First-principles data

| crystal | case | method | remark | E_seg(6→4), negative = favourable [eV] |
|---|---|---|---|---|
| 2×2-reconstructed GaN(0001) surface with N adatoms and H coverage | neutral S atom on N's site, 1.05 nm² cell | r2SCAN+rVV10 | this method missed its lab check; may include the trapping of the dopant's carrier; the polar slab has an unscreened field | -0.40 |
| H-terminated GaN(000-1) | neutral Si atom on Ga's site, H on three top atoms in four, 1.05 nm² cell | rev-vdW-DF2//r2SCAN+rVV10 | r2SCAN+rVV10 missed its lab check; the polar slab has an unscreened field | -0.03 |